α-Bi2Te3, interstitial Zn, with the pure elements as reservoirs; rev-vdW-DF2 with HSE06 band edges (remark: a lower state may be missing; not checked against measurements); formation energy with Fermi level in mid gap 0.16 eV; most stable charge with Fermi level in mid gap 2 e
In3AlAs4 (#215), Pd substitutional on Al, an ordered alloy, in the growth that favours it most, with chemical potentials relative to the elements of -0.78 eV for Pd and -1.06 eV for Al; r²SCAN+rVV10 with HSE06 band edges (remark: not checked against measurements); formation energy with Fermi level in mid gap 2.28 eV
hydroxylated wurtzite ZnO(0001), with 5.6 bridging OH per nm², ordered monolayer of the silanetriol C4H12O3Si (O-H* + R-Si(OH)3 → O-Si(OH)2R* + H2O, R = butyl), 3.7 molecules per nm², 2 per cell; r²SCAN+rVV10 on rev-vdW-DF2 geometries (remark: not checked against measurements; the polar slab has an unscreened field; the silanes aren't cross-linked; protons moved, so the layer isn't quite the equation's product; includes a rearrangement of the surface); reaction energy per molecule (from the uncoated surface and the gas, negative if favourable) -1.88 eV
amorphous ternary oxide containing indium and gallium in a mole ratio of 1 to 5, Ga atom (bonded to 5 O at 1.86 to 2.21 Å), defect-free, quenched sample 6; DFT (r2SCAN) (remark: such values missed their lab check; a learned potential made the glass; the sign means little, as η is near 1); quadrupole coupling C_Q of ⁷¹Ga -20.2 MHz; field-gradient asymmetry η 0.98
amorphous In-Ga-Zn oxide (In:Ga:Zn = 4:1:1), In atom (bonded to 5 O at 2.09 to 2.18 Å), defect-free, quenched sample 5; DFT (r2SCAN) (remark: such values missed their lab check, which had only other elements; a learned potential made the glass); quadrupole coupling C_Q of ¹¹⁵In 258 MHz; field-gradient asymmetry η 0.31
amorphous ternary oxide containing indium and zinc in a mole ratio of 1 to 5, O atom (bonded to 4 Zn; 2.73 Å from the defect) at interstitial H (charge -1; as H on metal; nearest metals Zn at 1.7 Å, Zn at 1.7 Å, Zn at 2.1 Å, Zn at 2.6 Å and In at 3.1 Å); DFT (r2SCAN) (remark: not checked against measurements; a learned potential made the glass; usually not the lowest form at this charge; without the cell's charged background, about 0.2 eV higher per unit of positive charge; with the core hole its sign may differ); initial-state O 1s binding-energy shift (relative to its element's mean in the defect-free film) 0.28 eV; initial-state O 1s binding-energy shift (relative to the same atom without the defect) -0.14 eV
cleavage of the bond between Hf and N(CH3)2 in CpHf(N(CH3)2)2* yielding CpHf(N(CH3)2)* + N(CH3)2* on the Hf/N-terminated HfN(100) slab; harmonic transition-state theory on r²SCAN+rVV10//rev-vdW-DF2 (remark: the same calculation in rev-vdW-DF2 missed its lab check on barriers); log10 of the forward rate constant in s⁻¹ (200 °C) 4.6; log10 of the forward rate constant in s⁻¹ (300 °C) 6.2; log10 of the forward rate constant in s⁻¹ (400 °C) 7.3; log10 of the backward rate constant in s⁻¹ (300 °C, per site at unit coverages) 3.2
(101) surface of α-cristobalite SiO2 with a single-silanol density of 4.9 nm⁻², Si atom (in a molecule with no bond to the surface; bonded to 3 H and N) of intact adsorbed SiH3(NEt2), coverage 0.61 per nm²; PBEsol ΔSCF on r²SCAN+rVV10 geometries (remark: its lab check passed, but had no case like this); core-level Si 2p3/2 binding energy (from the vacuum level of the adsorbate-free surface, calibrated to one measured line) 106.76 eV; core-level Si 2p3/2 binding-energy shift (relative to the substrate's own line) -1.64 eV
gas-phase ligand exchange AlH(CH3)2 + Al(N(CH3)2)3 → AlH(N(CH3)2)(CH3) + Al(N(CH3)2)2(CH3); collision theory for hard spheres 5 Å across (remark: not checked against measurements; no saddle was found, and the real rate may be far lower; the pair may be trapped as a complex); log10 of an upper bound on the rate constant in cm³ molecule⁻¹ s⁻¹ (100 °C, high-pressure limit) -9.5; log10 of an upper bound on the rate constant in cm³ molecule⁻¹ s⁻¹ (200 °C, high-pressure limit) -9.4; log10 of an upper bound on the rate constant in cm³ molecule⁻¹ s⁻¹ (300 °C, high-pressure limit) -9.4; log10 of an upper bound on the rate constant in cm³ molecule⁻¹ s⁻¹ (400 °C, high-pressure limit) -9.3
Ru_Ni defect 1.4 Å beneath the Al-terminated (100) surface of NiAl; RPBE on rescaled rev-vdW-DF2 geometries (remark: the same calculation in rev-vdW-DF2 missed its lab check on pure metals; the clean slab may be magnetic); substitution energy (Ru taken from solid Ru, Ni returned to ferromagnetic solid Ni) -0.29 eV
amorphous indium gallium zinc oxide with an atomic ratio of In:Ga:Zn = 1:2:1, Ga atom (bonded to 5 O at 1.84 to 2.06 Å), defect-free, quenched sample 7; HSE06 on r²SCAN geometries (remark: such values missed their lab check; a learned potential made the glass); quadrupole coupling C_Q of ⁷¹Ga -14.5 MHz
amorphous indium gallium zinc oxide with an atomic ratio of In:Ga:Zn = 10:1:1, O atom (bonded to 3 In; 3.56 Å from the defect) at an O vacancy holding one H (charge -1; as H on metal; the missing O was bonded to 3 In and 1 Ga; nearest metals In at 1.8 Å, Ga at 1.9 Å, In at 2.4 Å, In at 2.8 Å and In at 3.4 Å); DFT (r2SCAN) (remark: not checked against measurements; a learned potential made the glass; it may ionize in a larger cell; metals trap two of the electrons, and in HSE06 such forms are almost never as stable as charge +1; without the cell's charged background, about 0.2 eV higher per unit of positive charge; with the core hole its sign may differ); initial-state O 1s binding-energy shift (relative to its element's mean in the defect-free film) -1.19 eV; initial-state O 1s binding-energy shift (relative to the same atom without the defect) -0.21 eV
amorphous Ga-Zn oxide (Ga:Zn = 5:1), O atom (bonded to 1 Ga and 2 Zn; 3.78 Å from the defect) at interstitial H (charge -1; as a hydroxyl; nearest metals Ga at 2.5 Å, Ga at 2.5 Å, Ga at 2.5 Å, Zn at 2.6 Å and Ga at 3.2 Å); DFT (r2SCAN) (remark: not checked against measurements; a learned potential made the glass; metals trap two of the electrons; without the cell's charged background, about 0.2 eV higher per unit of positive charge; with the core hole its sign may differ); initial-state O 1s binding-energy shift (relative to its element's mean in the defect-free film) -0.66 eV; initial-state O 1s binding-energy shift (relative to the same atom without the defect) -0.07 eV
Ge(100)-(2×1), with one I on each dimer atom, etch step (*Ge)2(*GeI)GeI + Br(g) → (*Ge)2GeIBr + *GeI• (Br• breaking the Ge-Ge dimer bond), 1.28 nm² cell; r²SCAN+rVV10 (remark: its electronic state is in doubt; the etchant has already bound at the start; the saddle may be that of another motion); zero-point correction to the activation barrier (from an intermediate) 0.00 eV
BN (#216), antisite N on the B sublattice, net spin 1 μB at charge -1 and 0 μB at charge -2, in a metastable form at charge -2; hybrid DFT (HSE06) (remark: such values missed their lab check); relaxation energy (charge -1, from the geometry of charge -2) 0.73 eV; Huang Rhys factor (charge -1, from the geometry of charge -2) 7.7; effective phonon energy (charge -1, along the -1/-2 configuration coordinate) 87 meV; relaxation energy (charge -2, from the geometry of charge -1) 0.87 eV; Huang Rhys factor (charge -2, from the geometry of charge -1) 8.7; effective phonon energy (charge -2, along the -1/-2 configuration coordinate) 92 meV
the reaction Pt(CH3)2(CO)2* → Pt(CH2)(CH3)(CO)2* + H* on Pt(111); optB88-vdW//rev-vdW-DF2 (remark: the same calculation in rev-vdW-DF2 missed its lab check); activation barrier from the adsorbed reactant 1.03 eV; energy of the transition state relative to the gas-phase reactant -1.71 eV
HfO2 (polar orthorhombic, Pca2_1) with Mg on 3.12% of cation sites and O-site vacancies of which 1.56% of O sites are compensating and 3.12% uncompensated, stress-free, one quasi-random Hf31MgO61 cell, single domain, axis 1 the long one and 3 along the polarization as counted from fluorite; hybrid DFT (HSE06) (remark: not checked against measurements); piezoelectric constant e33 -1.37 C/m²; piezoelectric constant e31 -1.66 C/m²; piezoelectric constant e32 -1.29 C/m²; piezoelectric constant e15 -0.30 C/m²; piezoelectric constant e24 0.50 C/m²
diffusion of subsurface N toward the Si-terminated PtSi(011) surface, axes b < a < c, 1.3 N atoms/nm², from its most stable site up to 2.37 Å deep to that on the surface; r²SCAN+rVV10 on rescaled rev-vdW-DF2 geometries (remark: not checked against measurements; a whole plane shifted sideways, so it may depend on the slab's size; the saddle leads to a state with a displaced host atom; not the effective barrier, as the route passes a lower minimum that would trap the atom); energy of the saddle point relative to the starting site (without zero-point energy) 1.55 eV
the reaction RuCl4* → RuCl3* + Cl* on Ru(0001) precovered with 7.9 NH per nm², 1.02 nm² cell; r²SCAN+rVV10//rev-vdW-DF2 (remark: the same calculation in rev-vdW-DF2 missed its lab check on clean surfaces' barriers; no saddle, and the path may rise further; may be bound too weakly, as this method favours another spin); energy of the proposed path's top above the adsorbed reactant 0.20 eV; energy of the proposed path's top relative to the gas-phase reactant -5.22 eV
loss of one H atom from adsorbed CH3CHCH2 to the Ir(211) surface, leaving CH2CHCH2* and H*, at a CO precoverage of 7.3 per nm², 1.09 nm² cell; harmonic transition-state theory on optB88-vdW//rev-vdW-DF2 (remark: the same calculation in rev-vdW-DF2 missed its lab check on clean surfaces' barriers; the layer rearranges into a higher form than its reference, and a lower one may exist; the layer has a lower arrangement that the search missed; the barrier may be too high, as the path starts above the reactants' lowest state); log10 of the forward rate constant in s⁻¹ (200 °C) 8.0; log10 of the forward rate constant in s⁻¹ (300 °C) 8.7; log10 of the forward rate constant in s⁻¹ (400 °C) 9.3
H-free a-SiO_xC_y with 9 at.% C (cell composition Si42C10O64), reaction Si-C + CH3OH → Si-OCH3 + H-C of one molecule with one Si-C bond, at one 1.97 Å bond picked for a low product, with the attacked Si bonded to 3 O and 1 C, and the leaving C to 4 Si at angles of 100°, 110° and 111° to the bond; r²SCAN+rVV10 (remark: this method missed its lab check on reaction energies; the glass is a bond-switching model); reaction energy (from the free gas and the empty glass, negative if favourable) -2.76 eV
monoclinic HfO2 (#14), Ba–Zr defect pair (Ba_Hf–Zr_Hf), charge -1, spin 1/2, about C1 symmetry, nucleus: O with 1 O at 2.04 Å and 4 Hf at 2.12 to 2.74 Å, with the most spin; r²SCAN on HSE06 geometries (remark: this charge is never the stable one; in a test radical the isotropic part was over 25% off the all-electron value); isotropic ¹⁷O hyperfine coupling a -110 MHz; axial ¹⁷O hyperfine coupling b (A∥ = a + 2b) -82.3 MHz
amorphous ternary oxide containing indium and zinc in a mole ratio of 1 to 1, O atom (bonded to 1 In and 2 Zn; 3.04 Å from the defect) at an O vacancy (charge +2; the missing O was bonded to 1 In and 2 Zn; nearest metals Zn at 2.0 Å, Zn at 2.1 Å, In at 2.2 Å, Zn at 3.4 Å and Zn at 3.6 Å); LAK on r²SCAN geometries (remark: such values missed their lab check; a learned potential made the glass); quadrupole coupling C_Q of ¹⁷O 4.22 MHz
tetragonal (P42/nmc) ZrO2 with La on 12.5% of the cation sites and W on 6.25% of the cation sites, stress-free, one quasi-random Zr26La4W2O64 cell; hybrid DFT (HSE06) (remark: not checked against measurements; the tetragonal cell is distorted, and is tetragonal only on average); theoretical band gap (counting any defect levels) 4.6 eV
β-Si3N4, Re substitutional on Si, charge +1, spin 1, about Cs symmetry, nucleus: Si with 4 N at 1.71 to 1.76 Å, 2.93 Å from the atom with the most spin; hybrid DFT (HSE06); net spin on the atom (in its Voronoi cell) 0.012 electrons; net s spin on the atom (in its PAW sphere) 0.005 electrons; net p spin on the atom (in its PAW sphere) 0.006 electrons; net d spin on the atom (in its PAW sphere) 0.003 electrons
Al4Sb3As (P-43m), S on Sb's site, an ordered alloy; hybrid DFT (HSE06) (remark: this method missed its lab check); highest stable charge 1 e; lowest stable charge 0.00 e
perovskite cell of 8 BaZrO3 units with 1 of its barium atoms replaced by zinc, stress-free, space group P1, pseudocubic axes a ≤ b ≤ c; DFT (LDA) (remark: not checked against measurements; includes local shifts around the defects); mean polar displacement of Zr along a 0.012 Å; mean polar displacement of Zr along b 0.045 Å; mean polar displacement of Zr along c 0.061 Å
4H-SiC, Ge–vacancy defect pair (Ge_Si–V_Si), on the hexagonal site of Si and the hexagonal site of Si, net spin 2 μB at charge 0 and 3 μB at charge -1, in a metastable form at charge 0; DD-r²SCAN (remark: the same atoms are lower as another defect; may be a broken-symmetry spin state; the pair isn't bound at some charges; such values missed their lab check); relaxation energy (charge 0, from the geometry of charge -1) 0.24 eV; Huang Rhys factor (charge 0, from the geometry of charge -1) 3.5; effective phonon energy (charge 0, along the 0/-1 configuration coordinate) 54 meV; relaxation energy (charge -1, from the geometry of charge 0) 0.24 eV; Huang Rhys factor (charge -1, from the geometry of charge 0) 3.5; effective phonon energy (charge -1, along the 0/-1 configuration coordinate) 54 meV
amorphous In-Zn oxide (In:Zn = 5:1), O atom (bonded to 3 In; 3.42 Å from the defect) at interstitial H (charge +1; as a hydroxyl; nearest metals In at 2.6 Å, In at 2.7 Å, In at 2.8 Å, In at 2.9 Å and In at 3.1 Å); HSE06 on r²SCAN geometries (remark: such values missed their lab check; a learned potential made the glass); quadrupole coupling C_Q of ¹⁷O 6.39 MHz
perovskite SrTiO3 with 1 Pb for Sr in 8 formula units, stress-free, space group R3, pseudocubic axes a ≤ b ≤ c; r²SCAN+rVV10 (remark: not checked against measurements; omits the quantum motion that keeps real SrTiO3 non-polar; includes local shifts around the defects); mean polar displacement of Ti along a 0.055 Å; mean polar displacement of Ti along b 0.055 Å; mean polar displacement of Ti along c 0.055 Å
isolated In atom dissolved in a-SiOₓ of composition x = 1.75, mean over cells' lowest sites; DD-PBE0 on r²SCAN geometries (remark: not checked against measurements; the glass is a bond-switching model; a charge between them is left out, as it didn't stay on the guest); transition level above valence band (+3/+1) 1.88 eV
V solute at the Σ3 (112)[1-10] STGB in fcc Cu, one solute atom per 0.63 nm²; DFT (r2SCAN) (remark: this method missed its lab check); segregation energy from a substitutional site in bulk Cu (negative if bound) (most stable site) -0.17 eV